Calculated properties

1. alpha-quartz SiO2, germanium–fluorine defect pair (Ge_Si–F_i), in its lowest form at each charge: DD-r2SCAN (remark: not checked against measurements) relaxation volume (charge 0) 16.8 Å³
2. amorphous In-Ga-Zn oxide (In:Ga:Zn = 4:1:1), In atom (bonded to 5 O; to 4 O without the defect; 3.72 Å from the defect) at an O vacancy (charge +2; the missing O was bonded to 2 In and 1 Ga; nearest metals In at 2.0 Å, Ga at 2.1 Å, In at 2.7 Å, Zn at 3.1 Å and Ga at 3.1 Å): DFT-r2SCAN (remark: not checked against measurements; a learned potential made the glass; without the cell's charged background, about 0.2 eV higher per unit of positive charge; with the core hole its sign may differ) initial-state In 1s binding-energy shift (relative to its element's mean in the defect-free film) 0.17 eV, initial-state In 1s binding-energy shift (relative to the same atom without the defect) -0.29 eV
3. P42/nmc tetragonal ZrO2, La on 6.25% of cation sites, compensating O vacancies on 1.56% of O sites, clamped to the polar phase's (001) plane at 0% biaxial strain, in its own lowest orientation, one quasi-random Zr30La2O63 cell: HSE06 on r2SCAN+rVV10 geometries (remark: not checked against measurements) highest filled level relative to the polar Pca21 film's (aligned at the anions) -0.06 eV, lowest empty level relative to the polar Pca21 film's (aligned at the anions) 0.54 eV
4. Mo2C (Pbcn, no. 60), Ag in solid solution, rich limits set by the pure elements or spontaneous vacancies, ignoring other compounds: RPBE on r2SCAN geometries (remark: the same calculation in r2SCAN missed its lab check) equilibrium activation energy of diffusion by Mo vacancies, from its most stable site (Mo-rich) 4.96 eV, equilibrium activation energy of diffusion by Mo vacancies, from its most stable site (C-rich) 4.68 eV
5. gas-phase reaction Hf(CH3O)3Cp + Si(OH)2(OSiH3)2 → Hf(OSi(OH)(OSiH3)2)(CH3O)2Cp + CH3OH, second reactant: a molecular model of a geminal silanol; surface modeled: silica: ωB97M-V//ωB97X-D3(BJ) (remark: not checked against measurements) Gibbs energy of reaction at 100 °C and 1 bar -19.8 kJ/mol, Gibbs energy of reaction at 200 °C and 1 bar -15.1 kJ/mol, Gibbs energy of reaction at 300 °C and 1 bar -10.3 kJ/mol, Gibbs energy of reaction at 400 °C and 1 bar -5.5 kJ/mol
6. ordered Sc0.125Al0.875N (Cm, no. 8), cadmium replacing aluminum (Cd_Al), an ordered alloy, on the 2a site with 4 N neighbours at a mean 1.91 Å: DFT-r2SCAN Bader charge of the Cd atom (defect charge 0) 0.97 e, Bader charge of the Cd atom (defect charge -1) 0.93 e
7. adsorbate-free Ta(110), reaction Mo(CO)6 → Mo(CO)5* + CO* (dissociative adsorption), 1.23 nm² cell: r2SCAN+rVV10 (remark: this method missed its lab check on barriers; a higher saddle may lie on the way; the saddle covers only a later part of the step; the saddle covers only part of the step; the saddle may be that of another motion) reverse barrier 0.93 eV
8. a bilayer of GaSe-type GaInTe2 (Te-Ga-In-Te from the bottom) on GaSe-type GaInTe2 (Te-In-Ga-Te from the bottom) sliding from AbbA BccB to AbbA CaaC stacking, sites lettered from the bottom, anions in capitals: DFT (LDA) (remark: not checked against measurements) energy of a shear domain wall (Frenkel-Kontorova model) 0.796 eV/nm, energy of a tensile domain wall (Frenkel-Kontorova model) 1.298 eV/nm, width of a tensile domain wall (Frenkel-Kontorova model) 5.13 nm